1. Au₅WTa₂Mg₄ (space group P4/mmm, #123), spin-orbit: if heavy: the Boltzmann equation for a metal (r2SCAN, scaled by Ziman's formula, with PBEsol's spin-orbit correction) Ziman resistivity ρ_e-ph at T = 77 K (r²SCAN plus SOC correction, if any) 5.14 micro-ohm cm
2. Hf3O2 (space group R-3c), spin-orbit: if heavy: the Boltzmann equation for a metal (r2SCAN, scaled by Ziman's formula, with PBEsol's spin-orbit correction) Ziman resistivity ρ_e-ph at T = 77 K (r²SCAN plus SOC correction, if any) 9.17 micro-ohm cm
3. AuCu₃Tc₄Sc₈ (space group Pm-3m, #221), spin-orbit: if heavy: the Boltzmann equation for a metal (r2SCAN, scaled by Ziman's formula, with PBEsol's spin-orbit correction) Ziman resistivity ρ_e-ph at T = 77 K (r²SCAN plus SOC correction, if any) 3.61 micro-ohm cm
4. MoTiHfC₃ (space group R-3m, #166), spin-orbit: if heavy: the Boltzmann equation for a metal (r2SCAN, scaled by Ziman's formula, with PBEsol's spin-orbit correction) Ziman resistivity ρ_e-ph at T = 77 K (r²SCAN plus SOC correction, if any) 7.12 micro-ohm cm
5. Sc₇As₅Te₂ (space group R-3m, #166), spin-orbit: if heavy: the Boltzmann equation for a metal (r2SCAN, scaled by Ziman's formula, with PBEsol's spin-orbit correction) Ziman resistivity ρ_e-ph at T = 77 K (r²SCAN plus SOC correction, if any) 2.34 micro-ohm cm
6. Co₂CuTe₄ (space group Fd-3m, #227), spin-orbit: if heavy: the Boltzmann equation for a metal (r2SCAN, scaled by Ziman's formula, with PBEsol's spin-orbit correction) Ziman resistivity ρ_e-ph at T = 77 K (r²SCAN plus SOC correction, if any) 8.44 micro-ohm cm
7. Ta₂HfN (space group P4/nmm, #129): the Boltzmann equation for a metal (r2SCAN, scaled by Ziman's formula, with PBEsol's spin-orbit correction) Ziman resistivity ρ_e-ph at T = 77 K (r²SCAN plus SOC correction, if any) 6.62 micro-ohm cm
8. In₅NaTe₆ (space group P-3m1, #164), spin-orbit: if heavy: the Boltzmann equation for a metal (r2SCAN, scaled by Ziman's formula, with PBEsol's spin-orbit correction) Ziman resistivity ρ_e-ph at T = 77 K (r²SCAN plus SOC correction, if any) 10.76 micro-ohm cm
9. Th₂YH₆ (space group Immm, #71), spin-orbit: if heavy: the Boltzmann equation for a metal (r2SCAN, scaled by Ziman's formula, with PBEsol's spin-orbit correction) Ziman resistivity ρ_e-ph at T = 77 K (r²SCAN plus SOC correction, if any) 1.70 micro-ohm cm
10. GaPt₂ (space group Fm-3m, #225), spin-orbit: if heavy: the Boltzmann equation for a metal (r2SCAN, scaled by Ziman's formula, with PBEsol's spin-orbit correction) Ziman resistivity ρ_e-ph at T = 77 K (r²SCAN plus SOC correction, if any) 0.95 micro-ohm cm
11. WN (space group Pm-3m), spin-orbit: if heavy: the Boltzmann equation for a metal (r2SCAN, scaled by Ziman's formula, with PBEsol's spin-orbit correction) Ziman resistivity ρ_e-ph at T = 77 K (r²SCAN plus SOC correction, if any) 3.10 micro-ohm cm
12. CuHf₅Sb₃ (space group P6₃/mcm, #193), spin-orbit: if heavy: the Boltzmann equation for a metal (r2SCAN, scaled by Ziman's formula, with PBEsol's spin-orbit correction) Ziman resistivity ρ_e-ph at T = 77 K (r²SCAN plus SOC correction, if any) 10.30 micro-ohm cm